Computed values

compound, space group, system, theory, volume [A^3/atom]
ZnGeAsP, "P-4, #81", "(2,2) superlattice", SevenNet-l3i5 (machine-learned potential), 22